Computed values

When LiAl₄Sb₄Br (No. 31) is calculated with r2SCAN+rVV10, the bulk modulus is 43 GPa. We ran r2SCANh on NaBiTiO₄ (sodium bismuth titanium oxide) (No. 14) and found that its calculated least direct gap is 4.16 eV, its density is 6.16 g/cm³ and its energy above competing phases is 17 meV/atom. When the (201) surface plane of NaLaTi₂O₆ (sodium lanthanum titanium oxide) (No. 12) is calculated with DFT-r2SCAN, the surface energy is 1.20 J/m2. We ran DFT-HSE06 on Li₁₀Sr₅Ge₄SiO₂₀ (No. 1) and found that its calculated band gap is 5.95 eV. When the W-Ir-Hg compound WIr₈Hg (No. 139) is calculated with DFT-r2SCAN, the net moment is 0.00 μB/atom. We ran DFT-HSE06 on MgTiTeO₆ (No. 163) and found that its calculated band gap is 4.26 eV. We ran DFT-r2SCAN on HfTiCN (No. 160) and found that its volume is 11.0 Å³/atom. We ran r2SCAN+rVV10 on Tb6HgSe4 (Cmcm) (remark: another defect is cheaper) and found that its energy of the cheapest swap of two unlike atoms is 3.40 eV. When Ni2TiSi2O8 (C2/m) is calculated with r2SCAN+U, the net moment is 0.00 μB/atom. When CaAl₂O₄ (calcium aluminum oxide) (No. 11) is calculated with DFT-HSE06, the energy of formation is -3.03 eV/atom. In the lab, CaAl2O4 (orthorhombic) shows a formation enthalpy of -2326 kJ/mol. When the Zr-Pd-Cu-Au compound ZrPdCuAu (No. 31) is calculated with DFT-r2SCAN, the energy of formation is -0.54 eV/atom. We ran DFT-r2SCAN on the (001) surface plane of Zr-Sn compound ZrSn₂ (No. 70) and found that its surface energy is 0.69 J/m2. When KHf₃TiN₅ (potassium hafnium titanium nitride) (No. 160) is calculated with DFT-r2SCAN, the shear modulus is 111 GPa and the Young's modulus is 276 GPa. When ThTaN3 (Cmcm) is calculated with DFT-r2SCAN, the shear modulus is 138 GPa and the Young's modulus is 349 GPa. When Ti₄Sn₁₄IrNbO₄₀ (No. 2) is calculated with r2SCANh, the energy of formation is -2.15 eV/atom. We ran DFT-r2SCAN on the Li-Zr-Cu compound LiZrCu₄ (No. 216) and found that its calculated band gap is 0.00 eV.